{"compound": "reaction Hf(cyclo[C(CH2)CHCHCHCH])* → Hf* + cyclo[C(CH2)CHCHCHCH]* on Hf/N-terminated HfN(100)", "method": "harmonic transition-state theory on r2SCAN+rVV10//rev-vdW-DF2", "remark": "the same calculation in rev-vdW-DF2 missed its lab check on barriers; DFT didn't follow the whole path", "decadic logarithm of the forward rate coefficient in s⁻¹ at 200 °C": -3.8, "decadic logarithm of the forward rate coefficient in s⁻¹ at 300 °C": -0.9, "decadic logarithm of the forward rate coefficient in s⁻¹ at 400 °C": 1.2, "lg(k_rev/s⁻¹) at 300 °C, site-normalised, unit coverages": 7.0}
{"compound": "amorphous In-Ga oxide (In:Ga = 3:1)", "system": "In atom (bonded to 5 O; 3.29 Å from the defect) at an O vacancy holding one H (charge +1; as H on metal; the missing O was bonded to 4 In; nearest metals In at 1.9 Å, In at 2.3 Å, In at 2.6 Å, In at 2.8 Å and In at 3.3 Å)", "method": "HSE06 on r2SCAN geometries", "remark": "such values missed their lab check, which had only other elements; a learned potential made the glass", "¹¹⁵In quadrupolar coupling constant C_Q [MHz]": 149}
{"compound": "BP (F-43m) with Be on 1.56% of the B sites (6.7×10²⁰ cm⁻³)", "system": "periodic array of neutral dopants, at the undoped r2SCAN lattice, no spin-orbit coupling", "method": "LAK on r2SCAN geometries", "remark": "the same calculation in HSE06 missed its lab check", "calculated ΔE_g (undoped host, same hole density, jellium background) [eV]": 0.010, "hole optical mass in the jellium-doped pure host at equal carrier density [m0]": 0.399, "unscreened Drude plasma frequency of the pure host with equivalent jellium-compensated hole doping [eV]": 1.52}
{"compound": "one added water molecule, intact or split into two hydroxyls, in amorphous In-Zn oxide (In:Zn = 1:3)", "system": "at a site beside a void where it rests at charge 0 as two hydroxyls, with O bonded to Zn at 2.00 Å, In at 2.14 Å, Zn at 2.15 Å, and O bonded to Zn at 1.94 Å, Zn at 2.02 Å, Zn at 2.10 Å, Fermi level at the conduction band minimum, against water vapour", "method": "HSE", "remark": "a learned potential made the glass; not checked against measurements, and a related check on crystals missed; without dispersion; one site in one model", "formation energy in charge state 0 [eV]": -1.18}